First-principles data

According to ωB97M-V/SMD//B3LYP-D4, the aqueous cleavage of the Si-N bond of Si(NH2)3-NHSiH3 (a cluster model of silicon nitride) by HF with H3PO4 (3 further explicit waters, etchant at 1 mol/L, its parts already together, associative path) (remark: this method missed its lab check) has a ΔG(separated reactants → reactant complex) at 25 °C of -12.0 kJ mol⁻¹, a free energy of intermediate 1 (adduct) at 25 °C with respect to the separated reactants of -81.9 kJ mol⁻¹, a Gibbs free energy of the second intermediate (adduct) relative to the separated reactants at 25 °C of -70.8 kJ mol⁻¹, a TS3 free energy referenced to the free reactants (Si-O bond making, 25 °C) of -50.8 kJ mol⁻¹, a ΔG(INT3, adduct) vs. separated reactants at 25 °C of -90.3 kJ mol⁻¹ and a relative Gibbs energy of intermediate 4 (adduct, 25 °C, separated reactants taken as zero) of -129.1 kJ mol⁻¹.

According to r2SCAN+rVV10, SiMe3(OMe) adsorbed on amorphous SiO2 with 4.1 F per nm² (molecular adsorption, coverage 0.69 nm⁻²) (remark: one small patch, and a learned potential made the glass; the surface is metastable, as it has a lower form) has a deformation energy of the substrate of 0.12 eV, a molecular deformation energy on adsorption of 0.05 eV, an adsorbate-surface interaction energy E_int at the adsorbed geometry of -0.85 eV and a nonlocal correlation contribution to the adsorption energy (dispersion) of -0.50 eV.

According to transition-state theory on r2SCAN+rVV10, 3-hexyne adsorbed on hydroxylated monoclinic ZrO2 (-111) surface with a bridging OH density of 4.5 nm⁻² (1.33 nm² supercell, gas pressure 10 Pa) (remark: not checked against measurements) has a log10 of the equilibrium site occupancy (fraction of sites) by the intact molecule at 250 °C, neglecting reactions of -5.8.

At the rev-vdW-DF2 level, Ti(NH3)Cl3 on N/Ti-terminated TiN(100) shows a Bader net charge Q_ads of -0.39 e, a work function change upon adsorption at one adsorbate per 1.07 nm² of 0.31 eV and a highest adsorbate normal-mode frequency (harmonic approximation) of 3411 cm^-1.

At the HISS level, a single O vacancy in the near-interface region of an amorphous Al2O3/(-201)-oriented β-Ga2O3 structure (4.4 Å into the amorphous Al2O3 from interface 2, at a site bonded to 3 Al, Fermi level at the VBM of β-Ga2O3, against O2 molecules) (remark: one site in one model; a nearby site is lower; a lower state of another sort isn't counted; a lower structure may be missing; not checked against measurements) shows a ΔHf (q = +2) of -3.18 eV.

According to r2SCAN+rVV10, a calcium dopant on a molybdenum site in 2H-MoS2 (remark: the spin is unsure) has an unpaired electron count at charge 0 of 2 and a m_loc(Ca), q = 0, PAW-sphere projection of 0.04 Bohr magnetons.

According to r2SCAN+rVV10, Mn on free-standing 1L h-BN with a single-ring hexavacancy (remark: this method missed its lab check) has a binding energy at the most stable site, relative to the free atom (positive = bound) of 5.04 eV, an energy change on moving one Mn atom from the bulk to its most stable site of -1.58 eV and an energy at the global minimum site vs. adatom on the pristine sheet of -4.87 eV.

According to LAK on r2SCAN geometries, a Zn atom (neighbours O at 1.95, 1.95, 1.98 and 1.99 Å; nearest metal Zn at 2.75 Å; 3.22 Å from the defect) at an O vacancy (charge +2; the missing O was bonded to 1 In, 2 Ga and 1 Zn; nearest metals In at 2.2 Å, Ga at 2.2 Å, Ga at 2.4 Å, Zn at 3.1 Å and Ga at 3.2 Å) in a-In–Ga–Zn–O with cation ratio In:Ga:Zn = 4:2:3 (remark: such values missed their lab check; a learned potential made the glass; the structure isn't a minimum in HSE06) has a C_Q(⁶⁷Zn) of 19.7 MHz and an asymmetry parameter η of the electric field gradient tensor of 0.65.

According to ωB97X-D3(BJ), gaseous Hf(HCOO)F3 has a μ of 3.17 D.

According to LAK on r2SCAN geometries, an In atom (bonded to 4 O; 2.67 Å from the defect) at interstitial H (charge -1; as a hydroxyl; nearest metals Zn at 2.4 Å, Zn at 2.4 Å, Zn at 2.6 Å, In at 2.6 Å and In at 2.7 Å) in amorphous In-Ga-Zn oxide (In:Ga:Zn = 3:1:2) (remark: such values missed their lab check, which had only other elements; a learned potential made the glass; it may ionize in a larger cell; metals trap two of the electrons, and in HSE06 such forms are almost never as stable as charge +1) has a ¹¹⁵In C_Q of -279 MHz.

At the DFT-r2SCAN level, a Zn atom (bonded to 4 O; 3.66 Å from the defect) at an O vacancy (charge 0; the missing O was bonded to 2 In and 2 Zn; nearest metals Zn at 1.6 Å, Zn at 1.7 Å, In at 1.9 Å, In at 2.6 Å and Ga at 3.4 Å) in a-In–Ga–Zn–O with cation ratio In:Ga:Zn = 2:1:2 (remark: such values missed their lab check; a learned potential made the glass; the sign means little, as η is near 1) shows a C_Q(⁶⁷Zn) of 26.6 MHz and an asymmetry parameter η of the electric field gradient tensor of 1.

At the r2SCAN-D4//ωB97X-D3(BJ) level, the gas-phase dissociative ionization e⁻ + Mo(EtCp)2 → Mo(EtCp)⁺ (rearranged) + EtCp + 2 e⁻ (remark: not checked against measurements) shows a thermochemical threshold Eth(0 K) of 10.86 eV.

At the PBEsol + non-self-consistent spin-orbit coupling on rescaled r2SCAN geometries level, a free-standing 0.76 nm diameter [0001] nanowire of MoP (P-6m2) (10 atoms per repeat, as Mo5P5) (remark: functionals differ widely on its moments; run without spin, though it may be magnetic) shows an electronic density of states at the Fermi energy, N(EF) of 0.662 states/(eV atom).

According to DD-r2SCAN, the zinc vacancy in Ga1 In1 O4 Zn1 (P2/m, no. 10) (cation-ordered structure, total magnetic moment 1 μB for q = -1 and 0 μB for q = -2) (remark: one charge is never the lowest (negative U); such values missed their lab check) has a lattice relaxation energy in charge state -1, starting from the relaxed structure of charge state -2 of 1.05 eV, a mean number of phonons emitted (Huang–Rhys factor) on relaxing in charge state -1 from the charge -2 geometry of 30, an energy of the effective phonon mode at charge -1, 1D configuration coordinate for the -1/-2 transition of 30 meV, a lattice relaxation energy in charge state -2, starting from the relaxed structure of charge state -1 of 1.23 eV, a mean number of phonons emitted (Huang–Rhys factor) on relaxing in charge state -2 from the charge -1 geometry of 32 and an energy of the effective phonon mode at charge -2, 1D configuration coordinate for the -1/-2 transition of 34 meV.

According to DFT-HSE06, a near-interface Ga vacancy with added H in an amorphous SiO2/amorphous InGaZnO4 stack (in the amorphous InGaZnO4, 2.6 Å away from interface 1) (remark: one site in one model) has a net magnetic moment (spin only) in charge state +3 of 1 Bohr magnetons, a d(H–O), shortest bond of the H atom, q = +3 of 0.973 angstrom, an intrinsic atomic orbital (IAO) partial charge of H in charge state +3 of 0.38 e and a largest atomic Hirshfeld spin population, on O, charge state +3 of 0.41 Bohr magnetons.

At the r2SCAN+rVV10 with PBEsol's Born charges and ε∞ level, rutile-phase TiO2 containing 2 Y in place of Ti and 1 vacant O site per 8 formula units (minimum-energy configuration among those tried, (110) film with in-plane lattice fixed to IrO2, SG Cm, ideal rutile axes a ≤ b, one domain, 0 K, constant strain) (remark: this method missed its lab check; the rutile cell is partly reconstructed; functionals disagree on how polar it is; for one orientation of the dopants; the cell is polar, so this may be a frozen ferroelectric's response; r2SCAN+rVV10 missed a lab check of how strain shifts anatase's soft mode; undoped rutile TiO2 comes out much too soft) shows a field-induced polarization perpendicular to the film at 1 MV/cm, for the softer field polarity of 1.32 μC/cm2 and an out-of-plane energy storage density at 1 MV/cm (softer polarity) of 0.65 J/cm³.